DFT results

Formula	Symmetry	Case	Method	Remark	Result
bare Ge(100), with buckled dimers (p(2×2))	-	surface Ge atom (bonded to 3 Ge, and to In of the adsorbate; 0.2 Å below the adsorbate-free surface's top heavy atom; one of 2 alike) beside the adsorbed product of the step InMe3 → InMe2* + Me*, coverage 0.78 per nm²	HSE06 ΔSCF on r2SCAN+rVV10 geometries	its lab check passed, but had no case like this; a 3p hole stands in for the 3d one; the product may have lower forms	core-level Ge 3d5/2 binding energy (from the vacuum level of the adsorbate-free surface, calibrated to one measured line) 33.32 eV; core-level Ge 3d5/2 binding-energy shift (relative to the substrate's own line) -0.50 eV
4H-SiC	-	O-vacancy pair (O$_{C}$–Va$_{C}$), on the hexagonal site of C and the quasi-cubic site of C, net spin 0 μB at charge +2 and 1 μB at charge +1	HISS	-	mass-weighted displacement ΔQ between the charge states (+2/+1) 1.62 amu^½ Å; largest displacement of an atom between the charge states (+2/+1) 0.21 Å
ligand-exchange pathway from MoO$_{2}$F$_{2}$ + BCl$_{3}$ to MoO$_{2}$ClF + BCl$_{2}$F in the gas phase	-	-	ωB97M-V//ωB97X-D3(BJ)	not checked against measurements	reaction enthalpy at 298 K -59.0 kJ/mol; Gibbs energy of reaction at 100 °C and 1 bar -64.6 kJ/mol; Gibbs energy of reaction at 200 °C and 1 bar -66.0 kJ/mol; Gibbs energy of reaction at 300 °C and 1 bar -67.4 kJ/mol; Gibbs energy of reaction at 400 °C and 1 bar -68.8 kJ/mol
pristine monoclinic HfO$_{2}$($\bar{1}$11)	-	recoil ejection of Hf from the surface, kick 50° from the outward normal at a random open azimuth to the Hf atom, which has 6 Hf-O bonds to the surface and lies 0.91 Å below the highest atom, 1.31 nm² cell at 0 K	PBEsol on r2SCAN geometries	not checked against measurements	frozen-atom removal energy (to take neutral Hf far away with every atom frozen) 24.70 eV
In vacancy near the interface of pseudomorphic In$_{0.5}$Ga$_{0.5}$As on InP(001)	-	5.1 Å into the In0.5Ga0.5As from interface 1, at a site bonded to 4 As	HISS	one site in one model; a metastable level in HSE06; the defect moves or rebonds away from this site; not converged with the cell's size; the same calculation in HSE06 missed its lab check	transition level above valence band of In0.5Ga0.5As (+2/+1) 0.01 eV
diffusion of the interstitial O along the coincidence interface of Si-terminated CoSi2(111) with two sheets of graphene	-	matched at 3:7 surface cells, rotated by 10.9°, graphene strained by 0.1% and 0.1%	RPBE+D4	the same calculation in r2SCAN missed its lab check; an idealized interface	segregation energy from the same defect in bulk CoSi2 (negative if bound) -1.83 eV
hexagonal ZnO	P6$_{3}$mc, no. 186	Mn_Zn at the (10$\bar{1}$0) IDB* inversion domain boundary, charge 0	r²SCAN	-	magnetic moment of Mn (on the site nearest the fault plane) 4.47 μB; magnetic moment of Mn (far from the fault) 4.47 μB
polar orthorhombic (Pca21) ZrO$_{2}$ with Lu on 6.25% of the cation sites and compensating vacancies on 1.56% of the O sites	-	clamped to the polar phase's (111) plane at -2% biaxial strain, in its own lowest orientation, one quasi-random Zr30Lu2O63 cell	PBEsol	not checked against measurements	shortest edge of the pseudocubic cell 5.035 Å; middle edge of the pseudocubic cell 5.065 Å; longest edge of the pseudocubic cell 5.212 Å
hydroxylated anatase TiO$_{2}$(001) at a terminal OH coverage of 4.7 nm⁻²	-	Si atom (in SiH3; bonded to 3 H, and to O of the surface) of the adsorbed product of the step O-H* + SiH3(NiPr2) → O-SiH3* + HNiPr2, coverage 0.78 per nm²	r2SCAN on r2SCAN+rVV10 geometries	the real surface's full reconstruction is left out; the product may have lower forms	Bader charge of Si (ground state) 2.76 e; Bader charge of Si (with the core hole, counting its charge) 2.21 e; adsorbate's gain of Bader electrons with the core hole (which overstates the charge transfer) 0.27
hydroxylated (0001) surface of hexagonal La$_{2}$O$_{3}$ with 10.0 OH groups per square nanometer	-	band of the O-H stretch of weakly hydrogen-bonded OH bonded to three La (2 modes per cell) at the reacting site after the step O-H* + MoO2Cl2 → O-MoO2Cl* + HCl, 1.2 nm² cell	r2SCAN+rVV10	such values missed their lab check in r2SCAN+rVV10; one of several forms of this termination; the product may have lower forms; rough for a hydrogen-bonded group	anharmonic wavenumber (Morse estimate) 3568 cm-1
bixbyite In$_{2}$O$_{3}$	-	substitutional Br impurity at the O site, net spin 1 μB at charge +2 and 0 μB at charge +1	HSE06	from an extrapolated curve; such barriers missed their lab check, and real ones can be far lower	Marcus capture barrier (electron capture at charge +2) 0.28 eV
reaction Al(CH3)2(Cp)* → Al(CH3)2* + (Cp)* on Al-terminated Ni2Al3(10-11)	-	-	optB88-vdW//rev-vdW-DF2	this method puts whole depositions too far uphill; an adsorbate's ring lies on the surface, and has nearly left its metal	reaction energy (each species adsorbed separately) -0.40 eV
amorphous In-Ga-O with In:Ga = 2:1	-	O atom (bonded to 3 In and 1 Ga; 3.58 Å from the defect) at interstitial H (charge -1; as a hydroxyl; nearest metals Ga at 2.3 Å, In at 2.4 Å, In at 2.5 Å, In at 2.7 Å and In at 2.8 Å)	r²SCAN	not checked against measurements; a learned potential made the glass; it may ionize in a larger cell; metals trap two of the electrons, and in HSE06 such forms are almost never as stable as charge +1; without the cell's charged background, about 0.2 eV higher per unit of positive charge; with the core hole its sign may differ	initial-state O 1s binding-energy shift (relative to its element's mean in the defect-free film) -0.12 eV; initial-state O 1s binding-energy shift (relative to the same atom without the defect) -0.08 eV
aqueous-phase scission of the Si-C linkage by F⁻ in the Si(OH)$_{3}$-CH$_{3}$ cluster representing a low-κ organosilicate dielectric	-	6 further explicit waters, etchant at 1 mol/L, associative path	ωB97M-V/SMD//B3LYP-D4	this method missed its lab check	Gibbs energy barrier at 25 °C (largest rise from the reactants or any minimum reached first) 153.3 kJ/mol; log10 of the Eyring rate per bond in s⁻¹ (25 °C, 1 mol/L of etchant) -14.1; log10 of the second-order Eyring rate constant per bond in L mol⁻¹ s⁻¹ (25 °C, dilute limit) -14.1
RhCl(CO)(ad) → RhCl(ad) + CO(ad) on RhSi(011) (MnP prototype, axis lengths b < a < c, Si-terminated) with Si precoverage 15.2 nm⁻²	-	1.58 nm² cell	r2SCAN+rVV10//rev-vdW-DF2	this method puts whole depositions too far uphill; an adsorbed state may be short-lived; the surface itself rearranges	reaction energy (each species adsorbed separately) 0.49 eV
bare Al(111)	-	ordered monolayer of the alcohol C8H18O (R-OH → RO* + ½ H2, R = octyl), 4.15 molecules per nm², 2 per cell	rev-vdW-DF2	not checked against measurements	work function of the uncoated surface 4.24 eV
one Ag interstitial in phosphorus-doped silica glass with one P per eight Si	-	charge -1, mean over cells' lowest sites	r²SCAN	this method missed its lab check; the glass is a bond-switching model	distance from Ag to its nearest atom 2.23 Å
cubic Al$_{2}$Pt	Fm$\bar{3}$m, no. 225	O at a vacancy of Pt near Pt on Al's site	r²SCAN	-	distance from the O defect atom to the nearest Pt site of the perfect lattice 1.27 Å
Nb replacing Hf in a stack of amorphous HfO$_{2}$ and amorphous SiO$_{2}$ between TiN(001) electrodes, O excess 1.7 nm⁻²	-	2.6 Å from the electrode's outer plane at interface 1 (with the amorphous HfO2), at a site bonded to 1 N + 6 O, 8.6×10¹³ per cm²	r²SCAN	one site in one model; only its sign was checked against measurements	shift of the electron barrier (positive if the effective work function rises) 0.01 eV
O atom in an interstitial position near the boundary between monoclinic HfO$_{2}$(001) and amorphous SiO$_{2}$	-	2.1 Å into the monoclinic HfO2 from interface 1, bonded to 1 O at charge +2, bonded to 1 Hf + 2 Si at charge -2	r²SCAN	one site in one model; a metastable level in HSE06; includes a wider rearrangement of the stack; the defect moves or rebonds away from this site; not converged with the cell's size; its depth differs with its charge; the same calculation in HSE06 missed its lab check	transition level above valence band of monoclinic HfO2 (+1/0) 0.34 eV
CuAu-I ordered GaInAs$_{2}$	-	Sn-Zn pair (Sn$_{In}$–Zn$_{Ga}$), an ordered alloy, in its lowest form at each charge	DD-r2SCAN	not checked against measurements	relaxation volume (charge 0) 0.2 Å³; slope of the formation energy with tensile biaxial strain in the (001) plane (charge 0) -15 meV/%; slope of the formation energy with tensile strain under uniaxial stress along [100] of the tetragonal cell (charge 0) -8 meV/%
the reaction SiH3Cl* → SiH2Cl* + H* on Co/Si-terminated CoSi(100) precovered with 4.3 PF3 per nm²	-	1.17 nm² cell	harmonic transition-state theory on rev-vdW-DF2	this method missed its lab check on clean surfaces' barriers	log10 of the backward rate constant in s⁻¹ (300 °C, per site at unit coverages) 11.7; log10 of the reaction probability per collision from the gas (300 °C, if the layer doesn't block it) 0.0
VSi2	P6222	S trapped at a vacancy of V, S next to 6 Si and 1 V, including the vacancy's formation, S taken from S2 gas, removed V referred to the pure element	r²SCAN	not checked against measurements	solution energy (without zero-point energy) 4.48 eV; solution energy (with zero-point energy) 4.51 eV
monolayer of SnS-type SnGeS$_{2}$ whose upper sublayer holds Ge and S and whose lower sublayer holds Sn and S	-	relaxed from a polar start	LDA	not checked against measurements	valence band maximum relative to the vacuum above -5.012 eV; conduction band minimum relative to the vacuum above -3.773 eV